Calculated properties

GGA-PBEsol predicts that the neutral point defect Va$_\text{Ge}$ in La$_2$Fe$_2$GeSi (P4mm) (calculated in a cell of 24 atoms) has a N(E) within ~0.4 eV of E$_F$ of 1.069 states/eV per atom.
HISS predicts that the neutral point defect Va$_\text{Al}$ (site 2 of 3) in Sr$_2$Zn$_3$InAl$_4$ (P$\bar{4}$m2) (calculated in a cell of 30 atoms) has a N(E) within ~0.4 eV of E$_F$ of 0.303 states/eV per atom.
MS-B86bl gives Mg$_4$Rh$_8$Al$_3$Si (Pm$\bar{3}$m) (remark: doubtful) a N(E) within ~0.4 eV of E$_F$ of 0.253 states/eV per atom.
rMS-RPBEl gives the point defect S$_\text{N}$ (next to 1 B) in La$_2$YNi$_2$B$_2$N$_3$ (I4/mmm) (1 of 15 replaced) a N(E) within ~0.4 eV of E$_F$ of 0.395 states/eV per atom.
HSE gives Li substituting for Ag in YRhAuAg (Pmmm) (1 in 8) (remark: doubtful) a N(E) within ~0.4 eV of E$_F$ of 0.178 states/eV per atom.
r²SCAN gives Hf2ZrTiN2 (Amm2) a N(E) within ~0.4 eV of E$_F$ of 0.429 states/eV per atom.
LDA gives the neutral point defect Va$_\text{Sn}$ (next to 2 Ge and 2 Si) in Sn$_3$Ge$_4$Si$_5$ (Cm) (calculated in a cell of 24 atoms) a N(E) within ~0.4 eV of E$_F$ of 0.197 states/eV per atom.
r2SCAN+rVV10 predicts that a neutral Ni interstitial in TaNiTe2 (Pmna) (32-atom cell) has a N(E) within ~0.4 eV of E$_F$ of 0.445 states/eV per atom.
SOGGA predicts that the neutral point defect H$_\text{i}$ in MgZr$_2$Ti (P4/mmm) (calculated in a cell of 36 atoms) has a N(E) within ~0.4 eV of E$_F$ of 0.907 states/eV per atom.
HSE gives TiNi2Al5 (P2/m) a N(E) within ~0.4 eV of E$_F$ of 0.412 states/eV per atom.
rev-vdW-DF2 gives Bi substituting for Sc (8-fold site) in Sc5Si3 (P63/mcm) (10% Bi) a N(E) within ~0.4 eV of E$_F$ of 0.728 states/eV per atom.
r²SCAN predicts that ordered Ir$_3$Te$_{7.5}$Se$_{0.5}$ (P1) (middle one of the dopant pairs) has a N(E) within ~0.4 eV of E$_F$ of 0.317 states/eV per atom and a binding energy E$_b$ of the defect pair (negative for attraction) of -0.262 eV.